Calculated properties

transition state of the gas-phase reaction Hf(CH3)2Cp2 + cyclo[NHSiH2NHSiH2] → Hf(NHSiH2NHSiH2(cyclo[CHCHCHCHCH]))(CH3)2Cp, singlet path; second reactant: a molecular model of a silazane ring of two Si; surface modeled: silicon nitride by ωB97X-D3(BJ) (remark: another of the model's groups binds in the highest saddle, which may lie too low) -> C-Si Mayer bond order (additional bond between the two reactants) 0.34, total Hirshfeld charge on the first reactant's atoms 0.00 e